First-principles data

When Ti<sub>2</sub>VAu (space group No. 131) is calculated with PET-OMat-S (machine-learned potential), the formation energy per atom is -0.2 eV/atom.

When Mo<sub>2</sub>WCo<sub>5</sub>Ni<sub>4</sub> (space group No. 25) is calculated with SevenNet-l3i5 (machine-learned potential), the softest optical mode frequency at q = 0 (negative if unstable) is 84.85 cm-1.